Computed values

Cs4RuO4(100) surface [I4/m], d_slab = 8.5 Å
functional: HISS
remark: not the ground state
E_vac − E_CBM: 0.93 eV

Mg2Cd3S2Se3(010) surface [Cm], d_slab = 6.3 Å
functional: HISS
E_vac − E_CBM: 3.41 eV